Simulation summary

PBEsol predicts that Mn4HgPb intermetallic (P-6m2) (-1.2% biaxial strain in the (10-10) plane) has an atomic volume of 16 Å3/atom. MACE-MPA-0 (machine-learned potential) predicts that ordered Hf0.25Ti0.75Si (Pmmm) has an atomic volume of 15 Å3/atom.